rigid-ion Morse (force field) run on ordered Sn0.5Si0.5O2 (#65), +1% uniaxial strain along [001] finished: V/N = 10.1 A^3/atom
GGA-PBEsol run on CsKSiF6 (F-43m) finished: lattice parameter along the a axis = 8.548 Å, mass density = 3.341 g/cc, average distance from each atom to its closest neighbor = 2.009 Å, shortest F nearest-neighbour distance = 1.712 Å, longest F–X distance (X = first-shell neighbor) = 1.712 Å